Computed values

compound & space group & system & method & remark & result \\
\hline
orthorhombic cesium ruthenium oxide (Cs2RuO4) & Pnma, No. 62 & - & DFT-r2SCAN & - & ΔHf -1.50 eV/atom \\
orthorhombic Zr2Ir intermetallic & Pnma, No. 62 & - & DFT-r2SCAN & - & theoretical density 10.10 g cm⁻³; energy relative to competing phases -24 meV per atom; cohesive energy (E_coh) 6.93 eV/atom; D(EF) 0.77 per eV per atom \\
hexagonal holmium manganese tin germanide (HoMn6Sn4Ge2) & P6/mmm, No. 191 & (0001) surface & RPBE & - & E_surf 0.77 J/m² \\
orthorhombic ZnSiAsP & I2_12_12_1, No. 24 & (1 1 0) surface & HSE06, as a correction to r2SCAN+rVV10 & - & HSE06 E_vac − E_VBM at the most stable surface 5.64 eV; HSE06 electron affinity 3.85 eV \\
Bi3Ge6WO18 & P1 & - & DFT-r2SCAN & the magnetic order is undecided & magnetization M 0.04 Bohr magnetons per atom \\
SrAg2Bi2 & P4/nmm & (110) surface & r2SCAN+rVV10 & - & electron work function 3.97 eV \\
rhombohedral CdInAsS & R3m, No. 160 & - & DD-r2SCANH with spin-orbit coupling & - & smallest vertical gap relative to the band gap Eg, both from DD-r2SCANH 0.00 eV \\
monoclinic Cu2HgGeTeSe3 & Cm, No. 8 & - & r2SCAN+rVV10 & - & bulk elastic modulus 63 GPa \\
rhombohedral Pt11AsS24 & R-3, No. 148 & - & rev-vdW-DF2 & - & theoretical density 7.48 g cm⁻³; energy relative to competing phases 8 meV per atom; D(EF) 0.24 per eV per atom \\
rhombohedral zirconium niobium carbide (Zr3NbC4) & R-3m, No. 166 & (01-18) surface & r2SCAN+rVV10 & - & electron work function 3.75 eV \\
tetragonal zinc beryllium selenide (Zn3BeSe4) & I-42m, No. 121 & (1 0 2) surface & DFT-r2SCAN & - & E_surf 0.44 J/m² \\
orthorhombic yttrium indium oxide (Y5In2O2) & Imma, No. 74 & (0 1 1) surface & r2SCAN+rVV10 & - & electron work function 3.34 eV \\
monoclinic tantalum palladium sulfide (Ta2PdS6) & C2/m, No. 12 & (2 0 -1) surface & optB86b-vdW & - & E_surf 0.21 J/m² \\
EuO(NO3) & Aem2 & - & r2SCAN+rVV10 & - & atomic volume 12.4 A^3/atom \\
orthorhombic LiCaBi intermetallic & Pnma, No. 62 & - & r2SCAN+rVV10 & - & magnetization M 0.00 Bohr magnetons per atom \\
orthorhombic titanium vanadium carbide (TiVC) & Pnma, No. 62 & - & r2SCAN, with faces that a learned potential relaxed and DFT didn't & - & E_f (5 nm NP, from slabs relaxed by MLIP, not DFT) -0.337 eV/atom \\
Ce3In4Ge & I4/mcm & (211) surface & DFT-r2SCAN & on (211), with the saddle 0.20 eV below the gas & NH3 dissociation barrier starting from the gas-phase molecule at the r2SCAN level 0.00 eV \\
cubic TiTa2Mo intermetallic & F-43m, No. 216 & (1 1 0) surface & DFT-r2SCAN & - & E_surf 2.40 J/m² \\
hexagonal TiAuAl intermetallic & P6_3/mmc, No. 194 & (0001) surface & r2SCAN+rVV10 & - & E_surf 1.72 J/m² \\
Fe4Rh3 & C2/m & - & DFT-r2SCAN & - & shear modulus 80 GPa; Young's modulus of elasticity 212 GPa \\
beta-KBiSe2 & - & - & DFT-r2SCAN & - & magnetization M 0.00 Bohr magnetons per atom \\
zincblende CdS & F-43m, No. 216 & - & a fit to the RPA's screening (on r2SCAN's bands) & - & range-separation parameter of the model dielectric function 1.23 Å⁻¹ \\
C1b MnAuSn & - & - & DFT-r2SCAN & - & atomic volume 21.3 A^3/atom \\
triclinic calcium magnesium niobium fluoride (Ca7MgNb8F48) & P-1, No. 2 & - & DFT-r2SCAN & - & shear modulus 12 GPa; Young's modulus of elasticity 22 GPa \\